DFT results

We ran r2SCAN+rVV10//rev-vdW-DF2 on the reaction RuCp2* → Ru(Cp)* + (Cp)* on Ru(10-15) precovered with 1.8 (Cp) per nm² (1.69 nm² cell) (remark: the same calculation in rev-vdW-DF2 missed its lab check on clean surfaces' barriers; the barrier may be too high, as the path starts above the reactants' lowest state) and found that its activation barrier relative to the adsorbed reactant is 0.68 eV and its energy of the activated complex relative to the reactant in the gas phase is -1.76 eV. We ran r2SCAN+rVV10 on the etch step (*Si)2(*SiH)SiF + HF(g) → (*Si)2SiF2 + *SiH2 (HF breaking the Si-Si dimer bond; doped with P; P in place of a subsurface Si, two bonds from the site) on Si(100)-(2×1), with one H on each dimer atom (1.18 nm² cell) (remark: a state is metallic, and so sensitive to the k-mesh) and found that its change in outward dipole moment per cell from the initial surface to the transition state is 0.08 e Å, its Hirshfeld charge on the reacting F atom at the transition state is -0.09 e and its Hirshfeld charge on the reacting H atom at the transition state is 0.10 e. When an O atom (bonded to 2 Ga and 1 Zn; 3.38 Å from the defect) at an O vacancy holding one H (charge +1; as H on metal; the missing O was bonded to 3 In; nearest metals In at 2.0 Å, In at 2.2 Å, In at 2.3 Å, Ga at 3.2 Å and Zn at 3.6 Å) in low-density non-crystalline InGaZnO₄ (mass density 4.75 g/cm³) is calculated with DFT (r2SCAN) (remark: such values missed their lab check; a learned potential made the glass), the ¹⁷O quadrupolar coupling constant C_Q is 5.68 MHz and the EFG asymmetry parameter η is 0.33. We ran ωB97M-V//r2SCAN+rVV10 on adsorbed BF₃ on hydroxylated hexagonal-phase La₂O₃(0001) with a hydroxyl density of 10.0 OH nm⁻² (non-dissociative adsorption, θ = 0.83 nm⁻²) (remark: not checked against measurements; one of several forms of this termination; the surface is metastable, as it has a lower form) and found that its adsorption energy (negative if bound) is -2.42 eV. When the reaction AlH3(N(CH3)3)* → AlH3* + N(CH3)3* on Al-terminated θ-CuAl2(001) precovered with 2.2 acac per nm² (1.83 nm² cell, acac: acetylacetonate) is calculated with rev-vdW-DF2 (remark: this method missed its lab check on clean surfaces' barriers; the layer has a lower arrangement that the search missed; the surface itself rearranges; the layer rearranges into a higher form than its reference, and a lower one may exist; only an estimate, as no saddle converged; the clean surface's cell may differ in width), the transition-state destabilization relative to the clean surface, both energies referenced to the gas (positive = less stable) is 0.58 eV. When P42/nmc tetragonal HfO₂, Sr on 3.12% of cation sites, compensating O vacancies on 1.56% of O sites (ε_xx = ε_yy = +3% referred to the polar phase's (111) plane, this phase's own lowest-energy orientation, one SQS realization, Hf₃₁SrO₆₃) is calculated with DFT (r2SCAN) (remark: the same calculation in r2SCAN+rVV10 missed its lab check; the tetragonal cell is distorted, and is tetragonal only on average), the energy difference from the polar Pca2_1 film, E − E_film(Pca2_1) is 15.9 meV per formula unit. We ran HSE06 on r2SCAN+rVV10 geometries on polar orthorhombic HfO₂ (space group Pca2_1) with 12.5% of the cations replaced by Ta and 6.25% of the anions replaced by N (stress-free, single Hf₂₈Ta₄O₆₀N₄ special quasirandom structure, collective polarization reversal through the nonpolar tetragonal intermediate) (remark: not checked against measurements; the tetragonal structure is distorted) and found that its energy barrier for polarization reversal is 71.7 meV per formula unit. We ran a collision-limit estimate on PBE0-D3(BJ) on the gas-phase reaction HfF2Cl2 → HfFCl2 + F (remark: not checked against measurements) and found that its log₁₀ of the upper-bound high-pressure-limit rate coefficient in s⁻¹ at 200 °C is -54.0, its log₁₀ of the upper-bound high-pressure-limit rate coefficient in s⁻¹ at 300 °C is -41.6 and its log₁₀ of the upper-bound high-pressure-limit rate coefficient in s⁻¹ at 400 °C is -32.9.